First-principles data

A vacancy of Si next to interstitial H in Si2N2O [Cmc21] was studied in DFT-HSE06 (remark: the host may rearrange around v_Si–H_i(0); v_Si–H_i(0) may not be converged; v_Si can rearrange into a lower defect), where its binding energy (positive if they attract) (between neutral defects) equals 4.61 eV.